Simulation summary

A surface Ru atom (bonded to 9 Ru, and to N of the adsorbate; level with the adsorbate-free surface's top heavy atom; one of 3 alike) beside intact adsorbed benzotriazole on clean Ru(0001) (adsorbate coverage of 0.99 per nm²) was studied in r²SCAN ΔSCF on r²SCAN+rVV10 geometries (remark: its lab check passed, but had no case like this), where its Ru 3d5/2 BE (vs. EF, one-point calibration to experiment) equals 279.72 eV, its ΔEB(Ru 3d5/2) relative to the substrate line equals -0.28 eV, its initial-state contribution to the substrate-referenced ruthenium 3d5/2 binding-energy shift equals -0.24 eV and its relaxation contribution to the Ru 3d5/2 chemical shift with respect to the substrate peak equals -0.04 eV.